Computed values

According to r2SCAN, tantalum impurity at the CSL Σ3 (112)[1$\bar{1}$0] symmetric tilt boundary in face-centred cubic iridium (Ir-site substitution at the site of greatest compression, GB area per solute 0.72 nm²) (remark: this method missed its lab check) has a solute binding energy relative to a substitutional site in bulk Ir, negative if bound of 0.18 eV.
According to HSE06, C on O's site next to P on Si's site in alpha-quartz SiO2 in P3221 (net spin 1 μB at charge +2 and 2 μB at charge +1, in a metastable form at charge +1) (remark: one charge is never the lowest (negative U); it has rearranged away from the named sites; the pair isn't bound at some charges) has a charge-state transition level (2+/+) referenced to the VBM of 3.44 eV and a charge-state transition level (2+/+) under the CBM of 4.38 eV.
According to HSE06 on r2SCAN geometries, an O atom (bonded to 3 Ga; 1.70 Å from the defect) at interstitial H (charge +1; as a hydroxyl; nearest metals Ga at 2.4 Å, Ga at 2.4 Å, Ga at 2.5 Å, Ga at 2.5 Å and Ga at 2.6 Å) in amorphous Ga$_2$O$_3$ (a-Ga$_2$O$_3$) (remark: such values missed their lab check; a learned potential made the glass) has a ¹⁷O quadrupole coupling constant (C_Q) of 4.85 MHz.
At the optB88-vdW//rev-vdW-DF2 level, CH$_3$OH* → CH$_2$OH* + H* on Mo(110) already carrying 1.8 × 10¹⁴ CH$_2$CHCHCH$_2$/cm² (A = 1.12 nm²) (remark: not checked against measurements; the layer has a lower arrangement that the search missed) shows a surface reaction energy ΔE, each adsorbate in its own cell of -0.61 eV.
According to B3LYP-D4/C-PCM, the aqueous-phase intermediate of Si-N bond breaking in cluster Si(NH$_2$)$_3$-NH$_2$ (Si3N4 model) by H$_3$PO$_4$ (no further explicit waters, etchant at 1 mol/L, associative path; at this point: adduct) has a Si–N_LG distance (LG: leaving group) of 1.957 angstrom, a Si–O bond distance (new bond) of 1.695 angstrom and a new bond–leaving group bond angle of 90 degrees.
According to r2SCAN ΔSCF on r2SCAN+rVV10 geometries, a surface Al atom (bonded to 3 N; 2.1 Å below the adsorbate-free surface's top heavy atom) beside intact adsorbed GaMe3 on AlN (0001) face with adsorbed fluorine (F/top-layer Al atomic ratio = 0.75) (adsorbed at an areal density of 1.00/nm²) (remark: its lab check passed, but had no case like this; the slab has an unscreened polarization field; the slab's own field lowers the top's lines by roughly 0.55 eV against the substrate's; at best metastable, as a reacted form is lower; a bond of the surface opens) has an Al 2p3/2 CLS relative to the substrate component of 0.73 eV and an initial-state contribution to the substrate-referenced aluminum 2p3/2 binding-energy shift of 0.53 eV.
According to rev-vdW-DF2 + harmonic transition-state theory, outward diffusion of N at the ferromagnetic Co(0001) surface (the most weakly bound atom of an adsorbed layer of 4.2 N atoms/nm² (2 per cell), with the others left on the surface, from its most stable site 2.15 to 4.3 Å deep to that up to 2.15 Å deep) (remark: not checked against measurements) has a decadic logarithm of the 200 °C rate coefficient in s⁻¹ of -2.5, a decadic logarithm of the 300 °C rate coefficient in s⁻¹ of 0.2 and a decadic logarithm of the 400 °C rate coefficient in s⁻¹ of 2.1.
According to HISS, an O vacancy near the interface of amorphous Al2O3 on bixbyite In2O3(001) (1.1 Å into the amorphous Al2O3 from interface 2, at a site bonded to 3 Al + 1 In, Fermi level at the VBM of bixbyite In2O3, against O2 molecules) (remark: one site in one model; a charge may be bound only by the small cell; not checked against measurements) has a formation energy (q = +1) of 1.87 eV.
According to HSE06 on r2SCAN geometries, an In atom (bonded to 5 O and 1 H; to 6 O without the defect; 2.07 Å from the defect) at an O vacancy holding one H (charge -1; as H on metal; the missing O was bonded to 2 In and 2 Zn; nearest metals Zn at 1.9 Å, In at 1.9 Å, Zn at 2.1 Å, In at 2.4 Å and Zn at 2.7 Å) in indium zinc oxide (amorphous, 1 In per 3 Zn) (remark: such values missed their lab check, which had only other elements; a learned potential made the glass; it may ionize in a larger cell; metals trap two of the electrons, and in HSE06 such forms are almost never as stable as charge +1) has a ¹¹⁵In quadrupole coupling C_Q (eQV_zz/h) of 157 MHz.
At the RPBE on r2SCAN geometries level, vacancy-mediated Zn diffusion in dipalladium silicide in P$\bar{6}$2m, no. 189 (substituting for Pd, as a complex with a vacant Pd site) (remark: the same calculation in r2SCAN missed its lab check) shows an activation energy of diffusion at a fixed vacancy concentration of 0.92 eV.
At the RPBE//rev-vdW-DF2 level, the reaction Ni(Me-amd)2* → Ni(Me-amd)* + Me-amd* on Al/Ni-terminated NiAl(110) precovered with 7.3 CH3 per nm² (1.64 nm² cell, Me-amd: N,N'-dimethylacetamidinate) (remark: the surface itself rearranges; a bond is so stretched that an adsorbate may be little more than its pieces; the layer rearranges into a higher form than its reference, and a lower one may exist; the reactant is unbound in this method, so this means little; the top lies below the separated reactants or products) shows an activation barrier relative to the adsorbed reactant of -0.19 eV.
At the rev-vdW-DF2 level, the decomposition of SiH$_2$I$_2$* to SiHI$_2$* + H* over silicon-terminated Mo$_3$Si(110) with preadsorbed chlorine (8.9 atoms/nm²) (A = 1.35 nm²) (remark: this method missed its lab check on clean surfaces' barriers; the barrier may be too high, as the path starts above the reactants' lowest state; the surface itself rearranges; the layer rearranges into a higher form than its reference, and a lower one may exist) shows a TS energy vs. gas-phase reactant of 2.06 eV.